Simulation summary

β-Ga2O3 (C2/m), Mg on Ga's site next to a vacancy of Ga, on the Ga site with 4 O neighbours at a mean 1.84 Å and the Ga site with 6 O neighbours at a mean 2.00 Å, net spin 2 μB at charge -2 and 1 μB at charge -3, in a metastable form at charge -3 by HSE06 (remark: the pair isn't bound at some charges; its two charges lie on unlike sites; such values missed their lab check) → structural relaxation energy of the q = -2 state from the atomic positions of the q = -3 state 1.24 eV, Huang–Rhys S of the final charge state -2 after a vertical transition at the geometry of charge state -3 30, effective phonon frequency ħΩ for charge state -2 in the -2/-3 configuration coordinate diagram 36 meV, structural relaxation energy of the q = -3 state from the atomic positions of the q = -2 state 1.31 eV, Huang–Rhys S of the final charge state -3 after a vertical transition at the geometry of charge state -2 29, effective phonon frequency ħΩ for charge state -3 in the -2/-3 configuration coordinate diagram 40 meV
gaseous CoFCl(tmeda)⁺, quintet, cation of: chlorofluoro(tetramethylethylenediamine)cobalt by PBE0-D3(BJ)//ωB97X-D3(BJ) → triplet–quintet electronic energy gap, E(triplet) − E(quintet) 0.52 eV
tetragonal NbAl3 (I4/mmm, No. 139), substitutional In impurity at the Al site, most favorable crystallographically distinct site by optB86b-vdW on r2SCAN geometries (remark: not checked against measurements) → In impurity formation energy, referenced to bulk In and bulk Al 0.96 eV
adsorbed CH2CCHCHCHCHCC splitting into adsorbed CCHCHCHCHCC and CH2 on θ-CuAl2(101) (Al/Cu-terminated) by rev-vdW-DF2 (remark: a much lower path may exist) → length of the breaking C-C bond at the TS 2.23 Å, abs(ν_imag) at the TS, rigid slab 225 cm^-1, Bader charge on the adsorbate in the transition state (net) -2.84 e, zero-point vibrational energy correction to the forward reaction barrier -0.06 eV
shorted capacitor with O-ended RuO2(100) electrodes on both sides of monoclinic (P21/c) HfO2 (001), 8 cation planes thick, clamped to the polar phase's lattice, twofold axis a along the polar phase's long axis, rutile RuO2 strained to fit the film, single domain, at the wider of its two interfaces by r2SCAN+rVV10 (remark: not checked against measurements; an electrode reconstructed; an interface reacted; the film reconstructed here) → N_contacts/A for O(film)–Ru(electrode) 6.4 per nm², smallest interatomic separation between film-side O and electrode-side Ru 1.88 Å, average O(film)–Ru(electrode) contact distance 1.99 Å, N_contacts/A for Hf(film)–O(electrode) 10.2 per nm², smallest interatomic separation between film-side Hf and electrode-side O 2.08 Å, average Hf(film)–O(electrode) contact distance 2.26 Å
La/H co-substituted tetragonal HfO2 of space group P42/nmc, with La on 3.12% of cation sites and H on 1.56% of anion sites, cell and ions relaxed to zero stress, single Hf31LaO63H SQS cell by PBEsol (remark: not checked against measurements; the tetragonal cell is distorted, and is tetragonal only on average; the cell is held, and may deform if free) → direction-averaged optical permittivity 5.17
a-In-Ga-O (cation ratio In:Ga = 3:1), O atom (bonded to 4 In; 2.42 Å from the defect) at an O vacancy (charge +2; the missing O was bonded to 4 In; nearest metals In at 2.2 Å, In at 2.4 Å, In at 2.7 Å, In at 2.7 Å and In at 3.3 Å) by HSE06 on r2SCAN geometries (remark: such values missed their lab check; a learned potential made the glass; includes a lasting rearrangement of the glass) → ¹⁷O C_Q -1.87 MHz
bare amorphous HfO2, etch step CH3F(g) → CH3 (on 1 O) + F (on 1 Hf), with the surface's O-Hf formed, and Hf-O parted (CH3F breaking its C-F bond), 1.19 nm² cell by r2SCAN+rVV10 (remark: not checked against measurements; one patch of a glass that a learned potential made) → activation energy E_a, referenced to the adsorbed state 1.04 eV, energy of the transition state relative to the isolated reactants -0.02 eV, barrier height for the reverse reaction 1.94 eV